Computed values

PBE+D3(BJ) predicts that TaWS₄ (P6̄m2, no. 187) has a volume of 18.1 Å³ per atom.
PET-MAD-S 1.6 (machine-learned potential) predicts that WTiSiGe (Pmm2, no. 25) (remark: without LO-TO splitting) has a top optical phonon of 387 cm⁻¹.